First-principles data

| Crystal | Space group | System | Theory | Remark | Result |
|---|---|---|---|---|---|
| Al7P2As3N2 | R3m | - | PET-OMat-S (machine-learned potential) | - | frequency of the lowest Γ-point optical mode (negative values denote imaginary frequencies) 43.55 cm^-1 |
| InGaAlS3 | Cm | - | PET-OMat-S+D3(BJ) (machine-learned potential) | - | E_f -0.72 eV/atom |
| CrCo8 | I4/mmm | uniaxially strained by +2.4% along [100] | DFT-PBEsol | doubtful | magnetic moment 0.98 μ_B/atom |
| ZrCo6Ge4Si2 | P-6m2 | (0001)-plane biaxial strain: +3% | DFT-r2SCAN | - | lattice parameter along the a axis 5.124 Å; c lattice constant 7.477 Å; theoretical density 7.730 g/cc; ⟨dNN⟩ 2.396 Å; shortest Zr–neighbor distance in the first coordination shell 2.547 Å; longest Zr bond length in the first coordination shell 3.172 Å |
| TiMo2SnS8 | P2/m | at a pressure of 4 GPa | DFT-r2SCAN | - | electronic density of states near the Fermi level (within about 0.4 eV) 0.306 states/eV per atom |
| MnPtNi2 | P4/mmm | - | DFT (LDA) | doubtful: it includes the strain energy of another functional's geometry | E_f -0.11 eV/atom |
| MgPb2I6 | C2/m | - | PET-OMat-S (machine-learned potential) | doubtful: it includes the strain energy of another functional's geometry | E_f -0.91 eV/atom |
| Al2SSe2 | I41md | -3.6% uniaxial strain along [110], other dimensions held | PBE0 | - | theoretical min. direct gap 4.129 eV |
| Ag2MnSnS4 | I-4 | - | r2SCANh | - | largest atomic spin magnetic moment 4.336 μB |
| Zr4HfC4 | I4/m | - | DFT-r2SCAN | - | V/N 14.5 Å³ per atom |
| Ca2BiI | R-3m | - | MACE-MPA-0 (machine-learned potential) | - | frequency of the lowest Γ-point optical mode (negative values denote imaginary frequencies) 12.58 cm^-1 |
| MoMnFeZn | F-43m | -4.5% biaxial (001) strain at constant perpendicular cell length | PBEsol+DMFT | - | largest persistent d-electron local moment in the paramagnet 0.668 μB; maximum equal-time d-shell moment 1.997 μB; quasiparticle mass renormalisation 1.560 |
| Cu2As2O2SSe | P4mm | - | DFT (LDA) | - | E_f -0.54 eV/atom |
| Li2ZnGeTe4 | I-42m | - | SevenNet-l3i5 (machine-learned potential) | - | E_f -0.52 eV/atom |
| Pt7In | Fm-3m | - | rSCAN | doubtful: it includes the strain energy of another functional's geometry | E_f -0.22 eV/atom |
| Sr2AuAl | Amm2 | - | DFT-PBEsol | - | polycrystalline shear wave velocity 1.447 km/s; Debye characteristic temperature from elastic data 155.0 K |
| FeAg2Cu3Sn6 | P3m1 | - | PET-OMat-S (machine-learned potential) | - | bulk modulus B 64 GPa |
| BeCd2SSe2 | Cm | - | DFT-PBEsol | - | V/N 22.7 Å³ per atom |
| Y4SnPTe2 | P2/m | - | DFT (LDA) | - | electronic density of states near the Fermi level (within about 0.2 eV) 0.316 states/eV per atom |
| Y3AgCd2 | P-3m1 | - | rev-vdW-DF2 | - | theoretical band gap Eg 0.00 eV |
| TiCoP | F-43m | - | DFT-PBEsol | - | frequency of the lowest Γ-point optical mode (negative values denote imaginary frequencies) 319.5 cm^-1; mean high-frequency relative permittivity 18.11; static refractive index n(0) averaged over directions 4.256; linear birefringence (e-ray index minus o-ray index) 0.000 |
| Cd7SSe4Te2 | R-3m | - | MACE-MPA-0 (machine-learned potential) | - | frequency of the lowest Γ-point optical mode (negative values denote imaginary frequencies) -28.34 cm^-1 |
| BaCu3O4 | Cmmm | uniaxially strained by +0.75% along [001] | DFT (LDA) | doubtful | magnetic moment 0.00 μ_B/atom |
| PtNb2S6 | C2/m | (001)-plane biaxial strain: -2.4% | rev-vdW-DF2 | - | theoretical band gap Eg 0.00 eV |